First-principles data

Q: What does r2SCAN+rVV10 give for a surface Cu atom (bonded to 9 Cu, and to Al of the adsorbate; 0.1 Å below the adsorbate-free surface's top heavy atom) beside intact adsorbed AlCl3 on bare Cu(111) (coverage 1.14 per nm²)?
A: The smallest bonded Cu–Cu distance is 2.46 Å, the largest bonded Cu–Cu distance is 2.53 Å and the Cu(surface)-Al(adsorbate) bond distance is 2.46 Å.